First-principles data

Compound; Symmetry; Method; Site moments (W) [μB]
Nb3WSe8; No. 8; r2SCAN+rVV10; -0.14